Calculated properties

## reaction IrF* → Ir* + F* on Ir(211) precovered with 5.5 F per nm², 1.09 nm² cell
harmonic transition-state theory on r2SCAN+rVV10//rev-vdW-DF2 results
remark: the same calculation in rev-vdW-DF2 missed its lab check on clean surfaces' barriers; the barrier may be too high, as the path starts above the reactants' lowest state; may be too fast, as any rise to the separated fragments isn't counted
log10(kf/s⁻¹) at 200 °C: -0.7
log10(kf/s⁻¹) at 300 °C: 1.5
log10(kf/s⁻¹) at 400 °C: 3.1